Calculated properties

Compound  Symmetry  Method  Result
RuRhPtAl  F-43m, #216  PBEsol  density 12.58 g/cm³; mean distance to the nearest neighbour 2.634 Å; lattice constant a 6.082 Å; mean distance from the Rh site to its 8 nearest neighbours 2.634 Å
LaO<sub>2</sub>  I4<sub>1</sub>/amd, #141  r2SCAN  density 4.581 g/cm³; mean distance to the nearest neighbour 2.337 Å; lattice constant a 4.405 Å; lattice constant c 12.77 Å; shortest distance from La to another atom 2.337 Å